tetragonal Y2Co2Se5 (space group P-4m2, No. 115) was studied in r2SCAN+rVV10, where its maximum local magnetic moment equals 2.27 μ_B, its spontaneous magnetization equals 0.00 T and its FM stabilisation energy against the most favourable competing order equals -138 meV per magnetic atom. tetragonal Pb3Ti2O7 (space group I4/mmm, No. 139) was studied in AFQMC on cohesion (against r2SCAN), where its AFQMC correction to the cohesive energy equals -0.04 eV atom⁻¹. orthorhombic SnIrO4 (space group Pmmm, No. 47) was studied in r2SCAN+rVV10, where its volume per atom equals 11.3 Å3/atom. Within r2SCAN+U, spinel manganese orthotitanate (space group Fd-3m, No. 227) is found to have a modulus of elasticity in shear of 61 GPa and an elastic modulus of 163 GPa.